{"formula": "TaMo2WN4", "sg": "Amm2, #38", "xc": "PET-OMat-S (machine-learned potential)", "shear sound speed (polycrystalline) [km s⁻¹]": 3.681, "Debye temperature from elastic constants [K]": 560.4}
{"formula": "Ta4Pt", "sg": "C2/m, #12", "xc": "GGA-PBEsol", "shear sound speed (polycrystalline) [km s⁻¹]": 2.078, "Debye temperature from elastic constants [K]": 270.6}
{"formula": "Ga5P2As2Sb", "sg": "I-4m2", "xc": "GGA-PBEsol", "shear sound speed (polycrystalline) [km s⁻¹]": 2.937, "Debye temperature from elastic constants [K]": 342.9}
{"formula": "SrCaAlNbO6", "sg": "F-43m, #216", "xc": "vdW-DF-cx", "shear sound speed (polycrystalline) [km s⁻¹]": 4.886, "Debye temperature from elastic constants [K]": 711.7}
{"formula": "Sr2LaYAg2Se6", "sg": "Cm, #8", "xc": "r²SCAN", "shear sound speed (polycrystalline) [km s⁻¹]": 2.109, "Debye temperature from elastic constants [K]": 233.0}
{"formula": "Be2CdZnSe2S2", "sg": "C2, #5", "xc": "GGA-PBEsol", "shear sound speed (polycrystalline) [km s⁻¹]": 2.772, "Debye temperature from elastic constants [K]": 344.4}
{"formula": "MgHgCdS3", "sg": "Imm2, #44", "xc": "GGA-PBEsol", "shear sound speed (polycrystalline) [km s⁻¹]": 1.850, "Debye temperature from elastic constants [K]": 214.8}
{"formula": "Hf3ZrTa2Nb2Ge4", "sg": "C2, #5", "xc": "SevenNet-l3i5 (machine-learned potential)", "shear sound speed (polycrystalline) [km s⁻¹]": 2.146, "Debye temperature from elastic constants [K]": 271.5}